Calculated properties

[DFT (LDA)] WMoSSe₃ (Cm), freestanding sheet, 1 layer (remark: doubtful): EA = 4.21 eV